## Cs5BiCrO3 (Cmcm)
r2SCAN results
mass density: 4.26 g/cm³
energy of cohesion: 3.12 eV per atom

## alpha-quartz-type GaAsO4 (P3121)
HSE06 results
calculated electronic band gap: 5.4 eV